According to GGA-PBEsol, Hf2BSe MAX phase has a calculated energy gap of 0.00 eV.

According to DFT-LDA, Hf2GeN4 (I-42d, tetragonal) (-2.4% [001] uniaxial strain) has a cell volume per atom of 12.1 A^3/atom.

At the MACE-MPA-0 (machine-learned potential) level, LaY2NC2 (P-3m1, trigonal) shows a bulk modulus B of 104 GPa.

According to GGA-PBEsol, Al3BP3As (Pmm2, orthorhombic) (ε_biax = +1% in the (001) plane, all other strains zero) has an elastic strain energy of 2.283 meV atom⁻¹ and an average in-plane stress (tensile positive) of 1.980 GPa.

At the HSE level, SrSnCl6 (Fm-3m, cubic) (remark: without LO-TO splitting) shows a highest optical phonon frequency at Γ of 335 cm⁻¹.

At the LAK level, HfNb2C2 (R-3m, rhombohedral) shows a D(E) averaged from about 0.2 eV below to about 0.2 eV above EF of 0.234 states/eV per atom.

According to DFT-LDA, Au3Al (R-3m, rhombohedral) has a calculated energy gap of 0.00 eV.

At the r²SCAN level, SnGe3 (R-3m, rhombohedral) (+2% [11-20] uniaxial strain) shows a lowest zone-center optical phonon frequency (negative if imaginary) of 40.10 cm⁻¹.

At the PET-OMAD-S (machine-learned potential) level, As4Te3 (R-3m) shows a cell volume per atom of 24.9 A^3/atom.

At the r²SCAN+D3(BJ) level, CsRb5Cl2Br4 (C2/m, monoclinic) shows a cell volume per atom of 39.8 A^3/atom.

At the MACE-MPA-0 (machine-learned potential) level, AgCu4Sn (F-43m, cubic) (remark: without LO-TO splitting) shows a highest optical phonon frequency at Γ of 278 cm⁻¹.

According to LAK, MoZrCrRu (P4mm) (remark: doubtful: it includes the strain energy of another functional's geometry) has an E_form of 0.06 eV atom⁻¹.

At the r²SCAN+rVV10 level, Y2Ni4Si2AsP (Amm2, orthorhombic) (remark: doubtful: it includes the strain energy of another functional's geometry) shows an E_form of -0.98 eV atom⁻¹.

According to GGA-PBEsol, LiCuInAlTe4 (I-4, tetragonal) ([110] axis strained by +3%, remaining dimensions unchanged) has an elastic strain energy of 5.224 meV atom⁻¹ and a σ (uniaxial, tension positive) of 1.855 GPa.

At the MACE-MPA-0 (machine-learned potential) level, BaYZn4 (Immm, orthorhombic) (constrained to the CaYZn4 lattice) shows a lowest zone-center optical phonon frequency (negative if imaginary) of -39.63 cm⁻¹.

According to r²SCAN, MgSeO (P213, cubic) has a mass density of 4.444 g/cm3, a mean NN distance of 1.979 Å, a unit-cell edge length a of 5.628 Å, a mean nearest-neighbor distance dNN(O) of 1.891 Å and a mean nearest-neighbor distance dNN(Se) of 1.891 Å.